Simulation summary

amorphous In-Ga mixed oxide with a molar In-to-Ga ratio of 2:1, H atom (neighbours Ga at 1.53 Å (which has 3 O); nearest O at 2.59 and 2.63 Å) at interstitial H (charge -1; as H on metal; nearest metals Ga at 1.5 Å, In at 2.5 Å, Ga at 2.6 Å, Ga at 3.1 Å and In at 3.4 Å) | LAK on r²SCAN geometries (remark: such values missed their lab check, which had only other elements; a learned potential made the glass; usually not the lowest form at this charge; includes a lasting rearrangement of the glass) | ²H quadrupole coupling C_Q (eQV_zz/h) 0.087 MHz | ηQ 0.09
a-In–Ga–Zn–O with cation ratio In:Ga:Zn = 1:4:1, H atom (of a hydroxyl; nearest O at 0.971 and 2.42 Å; its O has Ga at 1.87 Å (which has 4 O), In at 2.25 Å (6 O)) at interstitial H (charge +1; as a hydroxyl; nearest metals Ga at 2.3 Å, In at 2.8 Å, Ga at 3.0 Å, Zn at 3.1 Å and Ga at 3.2 Å) | LAK on r²SCAN geometries (remark: such values missed their lab check, which had only other elements; a learned potential made the glass; includes a lasting rearrangement of the glass) | ²H quadrupole coupling C_Q (eQV_zz/h) 0.284 MHz | ηQ 0.11
amorphous In-Zn mixed oxide with a molar In-to-Zn ratio of 2:1, H atom (of a hydroxyl; nearest O at 0.986 and 1.67 Å; its O has Zn at 1.93 Å (which has 4 O), Zn at 2.19 Å (5 O), In at 2.44 Å (6 O)) at interstitial H (charge -1; as a hydroxyl; nearest metals Zn at 2.5 Å, Zn at 2.6 Å, In at 2.7 Å, In at 2.8 Å and In at 2.9 Å) | LAK on r²SCAN geometries (remark: such values missed their lab check, which had only other elements; a learned potential made the glass; metals trap two of the electrons, and in HSE06 such forms are almost never as stable as charge +1; includes a lasting rearrangement of the glass) | ²H quadrupole coupling C_Q (eQV_zz/h) 0.220 MHz | ηQ 0.04
a-In–Ga–Zn–O with cation ratio In:Ga:Zn = 2:3:1, H atom (neighbours In at 1.92 Å (which has 5 O), In at 1.92 Å (5 O); nearest O at 2.51 and 2.60 Å) at interstitial H (charge -1; as H on metal; nearest metals In at 1.9 Å, In at 1.9 Å, In at 2.8 Å, Ga at 3.0 Å and Ga at 3.1 Å) | HSE06 on r²SCAN geometries (remark: such values missed their lab check, which had only other elements; a learned potential made the glass; usually not the lowest form at this charge; includes a lasting rearrangement of the glass) | ²H quadrupole coupling C_Q (eQV_zz/h) 0.064 MHz | ηQ 0.11
amorphous Ga-Zn mixed oxide with a molar Ga-to-Zn ratio of 2:1, H atom (neighbours Ga at 1.59 Å (which has 3 O), Zn at 1.92 Å (3 O); nearest O at 2.46 and 2.69 Å) at an O vacancy holding one H (charge +1; as H on metal; the missing O was bonded to 2 Ga and 1 Zn; nearest metals Ga at 1.9 Å, Zn at 2.0 Å, Ga at 2.5 Å, Ga at 2.5 Å and Zn at 3.5 Å) | HSE06 on r²SCAN geometries (remark: such values missed their lab check, which had only other elements; a learned potential made the glass; includes a lasting rearrangement of the glass) | ²H quadrupole coupling C_Q (eQV_zz/h) 0.072 MHz | ηQ 0.24
amorphous In-Ga oxide (In:Ga = 1:5), H atom (neighbours Ga at 1.59 Å (which has 3 O), In at 2.34 Å (5 O); nearest O at 2.57 and 2.63 Å) at interstitial H (charge -1; as H on metal; nearest metals Ga at 1.6 Å, In at 2.3 Å, Ga at 3.0 Å, In at 3.1 Å and Ga at 3.2 Å) | LAK on r²SCAN geometries (remark: such values missed their lab check, which had only other elements; a learned potential made the glass; usually not the lowest form at this charge) | ²H quadrupole coupling C_Q (eQV_zz/h) 0.076 MHz | ηQ 0.10
amorphous In-Ga mixed oxide with a molar In-to-Ga ratio of 1:2, H atom (neighbours Ga at 1.62 Å (which has 3 O), Ga at 1.79 Å (4 O); nearest O at 2.60 and 2.60 Å) at an O vacancy holding one H (charge -1; as H on metal; the missing O was bonded to 1 In and 3 Ga; nearest metals Ga at 1.4 Å, Ga at 2.0 Å, Ga at 2.3 Å, In at 3.1 Å and Ga at 3.3 Å) | HSE06 on r²SCAN geometries (remark: such values missed their lab check, which had only other elements; a learned potential made the glass; metals trap two of the electrons, and in HSE06 such forms are almost never as stable as charge +1) | ²H quadrupole coupling C_Q (eQV_zz/h) 0.097 MHz | ηQ 0.11
glassy Ga2O3, H atom (of a hydroxyl; nearest O at 0.973 and 2.39 Å; its O has Ga at 1.90 Å (which has 5 O), Ga at 2.10 Å (6 O)) at interstitial H (charge +1; as a hydroxyl; nearest metals Ga at 2.3 Å, Ga at 2.6 Å, Ga at 2.7 Å, Ga at 2.7 Å and Ga at 2.9 Å) | LAK on r²SCAN geometries (remark: such values missed their lab check, which had only other elements; a learned potential made the glass) | ²H quadrupole coupling C_Q (eQV_zz/h) 0.276 MHz | ηQ 0.07
amorphous In-Zn mixed oxide with a molar In-to-Zn ratio of 5:1, H atom (neighbours In at 1.80 Å (which has 4 O), In at 2.04 Å (5 O); nearest O at 2.51 and 2.78 Å) at an O vacancy holding two H (charge 0; as two H on metals; the missing O was bonded to 2 In and 1 Zn; nearest metals Zn at 2.0 Å, In at 2.2 Å, In at 2.5 Å, Zn at 2.7 Å and In at 3.5 Å) | LAK on r²SCAN geometries (remark: such values missed their lab check, which had only other elements; a learned potential made the glass; includes a lasting rearrangement of the glass) | ²H quadrupole coupling C_Q (eQV_zz/h) 0.077 MHz | ηQ 0.05
amorphous Ga-Zn mixed oxide with a molar Ga-to-Zn ratio of 5:1, H atom (neighbours Zn at 1.64 Å (which has 3 O), Ga at 1.76 Å (4 O); nearest O at 2.29 and 2.39 Å) at an O vacancy with one H 2.2 Å away (charge -1; as H on metal; the missing O was bonded to 2 Ga and 1 Zn; the metals nearest to the vacant site are Ga at 1.4 Å, Ga at 1.6 Å, Zn at 2.4 Å, Ga at 2.7 Å and Zn at 3.1 Å) | r2SCAN (remark: such values missed their lab check, which had only other elements; a learned potential made the glass; metals trap two of the electrons) | ²H quadrupole coupling C_Q (eQV_zz/h) 0.083 MHz | ηQ 0.13
amorphous In-Ga-Zn oxide (In:Ga:Zn = 5:1:3), H atom (neighbours Ga at 1.61 Å (which has 4 O), Zn at 1.78 Å (3 O); nearest O at 2.26 and 2.57 Å) at an O vacancy with one H 3.8 Å away (charge -1; as H on metal; the missing O was bonded to 1 Ga and 2 Zn; the metals nearest to the vacant site are In at 1.6 Å, In at 1.8 Å, Zn at 1.9 Å, Zn at 3.5 Å and In at 3.6 Å) | HSE06 on r²SCAN geometries (remark: such values missed their lab check, which had only other elements; a learned potential made the glass; it may ionize in a larger cell; metals trap two of the electrons, and in HSE06 such forms are almost never as stable as charge +1) | ²H quadrupole coupling C_Q (eQV_zz/h) 0.084 MHz | ηQ 0.26
a-In–Ga–Zn–O with cation ratio In:Ga:Zn = 4:1:1, H atom (neighbours In at 1.80 Å (which has 5 O), In at 2.29 Å (4 O); nearest O at 2.74 and 2.77 Å) at an O vacancy holding one H (charge -1; as H on metal; the missing O was bonded to 4 In; nearest metals In at 1.9 Å, In at 1.9 Å, In at 2.2 Å, In at 2.7 Å and In at 3.9 Å) | LAK on r²SCAN geometries (remark: such values missed their lab check, which had only other elements; a learned potential made the glass; it may ionize in a larger cell; metals trap two of the electrons, and in HSE06 such forms are almost never as stable as charge +1) | ²H quadrupole coupling C_Q (eQV_zz/h) 0.050 MHz | ηQ 0.20